Calculated properties

WN (P63mc, no. 186) | HSE06 (remark: doubtful: it includes the strain energy of another functional's geometry) | energy relative to the Cm structure: 399.3 meV/atom